DFT (PBEsol) gives I_S in a sheet of Ge4SSe3 (substitution level 1/4) a cell length a of 3.846 angstrom, a unit-cell parameter b of 8.262 angstrom, a vertical height h between the lowest and highest atoms of 4.380 angstrom, a doped-site bond distance d_avg, averaged over the 3 nearest neighbours of 3.021 angstrom and a relative change in area per atom of 0.942 %.
DFT (PBEsol) predicts that Sn3PbS4 (Pm-3m, cubic) has an atomic volume of 24.2 Å3/atom.
PET-MAD-S 1.6 (machine-learned potential) predicts that rock-salt NaF has a longitudinal sound speed in the polycrystalline material of 5.875 km s⁻¹, a polycrystalline shear wave velocity of 3.449 km s⁻¹ and an elastic-constant Debye temperature TD of 495.1 K. When NaF (Fm-3m) is measured, the longitudinal speed of sound is 5.67 km/s (298 K), the transverse speed of sound is 3.34 km/s (rock salt, polycrystal) and the Debye temperature is 492 K (NaCl structure, 298 K, from elastic constants).
DFT (r2SCAN) gives N substituting for O (6-fold site) in BaZrO3 (P63/mmc) (1 in 18) a net spin magnetic moment per cell of 1 μB and a max. atomic spin moment ms of 0.655 μB.
DFT (PBEsol) gives a (0001)-oriented rhombohedral Sb surface (7.4 Å thick) a work function φ of 4.32 eV. Measurements on Sb (R-3m) find a work function of 4.55 eV (polycrystal, preferred literature value).
DFT (PBE) predicts that Cr_Al in β-NiAl (substitution level 1/16) has a density of states within about 0.4 eV of the Fermi energy of 0.469 states/eV per atom, a spin polarization P close to the Fermi level of -3.24 %, a net spin magnetic moment per cell of 3.685 μB and a max. atomic spin moment ms of 2.820 μB.
PBE+D3(BJ) gives V_S (q = 0) (site 2 of 3) in Sn2S3Te (P3m1, trigonal) (24-atom cell, μi = μi(pure element)) an E_form of 1.78 eV.
DFT (PBE) gives Si_As (site 2 of 6) in GaAl5As6 (Cm, monoclinic) (substitution level 1/18) a substitutional energy of 1.87 eV.
DFT (r2SCAN) predicts that monoclinic InGaO3 (remark: doubtful: it includes the strain energy of another functional's geometry) has a formation energy of -1.99 eV atom⁻¹.
GLLB-SC predicts that a (010)-oriented SiGe surface (Imm2, orthorhombic) (film thickness: 11.9 Å, termination: H) has a computed bandgap of 1.66 eV. When Si0.5Ge0.5 (alloy, amorphous) is measured, the optical gap is 1.43 eV (film, hydrogenated a-Si,Ge:H, about 50 at.% Ge, magnetron sputtered, Tauc plot).
HSE06@PBE gives rutile GeO2 (P4_2/mnm, tetragonal) a computed bandgap of 3.43 eV. Measurements on it find a band gap of 4.68 eV (rutile).
PBEsol+D3(BJ) predicts that a neutral In-on-Al antisite (site 2 of 2) in InGaAlAs3 (Cm) (36-atom cell, from the pure elements) (remark: doubtful: it includes the strain energy of another functional's geometry) has an E_form of 0.58 eV.